With HSE06 hybrid DFT, we obtain for the (10-10) Pt3Cu surface (#166) (film 4.7 angstroms in thickness) an E_vac − EF of 5.6 eV.
Calculations on the (100) surface of K2MgGeS4 (C2) (3.5 Å film) with DFT (PBEsol) yield a conduction band minimum below the vacuum level of 3.4 eV.
With r2SCAN meta-GGA, we obtain for Pt5Zn4Ga (#123) (remark: doubtful: it includes the strain energy of another functional's geometry) a heat of formation of -0.6 eV per atom.
Calculations on Ru substituting for V in ScVO4 (C2/c) (1 in 4) with r2SCAN meta-GGA yield a ΔE_sub of 6.4 eV.
Calculations on a silicon-for-gallium substitution (next to 2 As and 2 P) in Ga5P2As2Sb (#5) (sublattice concentration 1/15) with r2SCAN meta-GGA yield a unit cell dimension a of 12.67 angstrom, a b lattice parameter of 5.651 angstrom, a c of 8.991 angstrom, an average distance from the impurity site to the 4 nearest atoms of 2.362 angstrom and a change in average atomic volume of 0.279 %.
With PET-MAD-S 1.6 (machine-learned potential), we obtain for Mg2B (P-3m1) (remark: without LO-TO splitting) a highest-frequency Γ mode without LO–TO splitting of 650 cm-1.
Calculations on the (010) surface of BeZn3SeTe3 (Cm) (8.3 Å film) with DFT (PBEsol) yield a valence band maximum below the vacuum level of 5.4 eV.
Calculations on an aluminum-for-bismuth substitution in skippenite (Bi2Se2Te) (sublattice concentration 1/14) with r2SCAN+rVV10 yield a unit cell dimension a of 4.207 angstrom, a c of 29.77 angstrom, an average distance from the impurity site to the 6 nearest atoms of 2.762 angstrom and a change in average atomic volume of -1.490 %.
Calculations on the (11-20) LaSF surface (#187) (film 12.3 angstroms in thickness) with r2SCAN meta-GGA yield a γ_surf of 0.9 J/m^2.
With HISS, we obtain for a zinc-for-scandium substitution in YScPd (#157) (sublattice concentration 1/9) a D(E) averaged from about 0.4 eV below to about 0.4 eV above EF of 0.744 states/eV per atom.
Calculations on an oxygen-for-nitrogen substitution (site 3 of 5) in Nb5V3C3N5 (#156) (5% O substitution) with v2-sregTM yield a D(E) averaged from about 0.4 eV below to about 0.4 eV above EF of 0.493 states/eV per atom.
Calculations on a neutral gold vacancy defect (next to 2 Mg, 6 Y and 1 Zn) in Mg2Y3Au3Zn (#8) (27-atom simulation cell, with respect to the elemental phases) with r2SCAN+SOC (remark: doubtful: it includes the strain energy of another functional's geometry) yield a formation energy of 2.7 eV.
With DFT-LDA, we obtain for Zn2HfSiO6 (#146) a hole effective mass mh* harmonically averaged over directions of 2.916 m_0.
With r2SCAN meta-GGA, we obtain for a neutral antimony vacancy defect in Sc4SbS2 (#11) (28-atom host supercell) a mean outward relaxation of the nearest neighbours around the defect of -0.147 angstrom and a maximum displacement of a host atom from its unrelaxed position of 0.358 angstrom.
With r2SCAN meta-GGA, we obtain for a neutral oxygen vacancy defect (next to 1 Cu and 3 Ga) in Cu2InGaO4 (#164) (32-atom host supercell) a calculated max. energy gap near EF of 1.045 eV and a calculated energy of the lowest unoccupied state relative to the highest occupied state of 1.045 eV.
With BLYP, we obtain for the (100) ZrWCoSi2 surface (#119) (film 7.5 angstroms in thickness) (remark: doubtful: it includes the strain energy of another functional's geometry) a γ_surf of 1.4 J/m^2.
With r2SCAN meta-GGA, we obtain for a chlorine-for-bromine substitution (4-fold site) in Na2FeBr4 (#65) (sublattice concentration 1/16) a net spin magnetic moment per cell of 16 μ_B and a maximum site-projected spin moment of 3.633 μ_B.
Calculations on a lead-for-bismuth substitution in YBiO3 (#15) (sublattice concentration 1/8) with r2SCAN+rVV10 (remark: doubtful: it includes the strain energy of another functional's geometry) yield a ΔE_sub of 1.4 eV.
Calculations on the neutral oxygen self-interstitial in CaH2O2 (#164) (45-atom simulation cell, with respect to the elemental phases) with r2SCAN meta-GGA (remark: doubtful: it includes the strain energy of another functional's geometry) yield a formation energy of 1.2 eV.
Calculations on a nickel-for-zirconium substitution in ZrB2 (#164) (sublattice concentration 1/18) with r2SCAN meta-GGA yield a ΔE_sub of 4.9 eV.
Calculations on the (100) La3AuAg3 surface (#44) (film 7.4 angstroms in thickness) with r2SCAN meta-GGA yield a γ_surf of 0.9 J/m^2.
Calculations on the (010) Ta3Mo surface (#11) (film 4.6 angstroms in thickness) with EAM (force field) yield a γ_surf of 2.1 J/m^2.
With r2SCAN+rVV10, we obtain for a silver-for-iron substitution in FeSi (#221) (12.5% Ag substitution) a spin polarization near EF of 63.21 %, a net spin magnetic moment per cell of 3.298 μ_B and a maximum site-projected spin moment of 0.805 μ_B.
With PET-OMAD-S (machine-learned potential), we obtain for HfNb2B4 (Immm) a shear modulus (VRH average) of 182.2 GPa, an E_Hill of 433.8 GPa, a VRH Poisson's ratio of 0.190, a polycrystalline longitudinal elastic wave velocity vl of 7.220 km/s, a polycrystalline shear wave velocity of 4.465 km/s and a Debye temperature (elastic) of 667.9 K.